## Hf4InBi (Cmmm)
vdW-DF-C09 results
density of states within about 0.4 eV of the Fermi energy: 0.706 states/eV per atom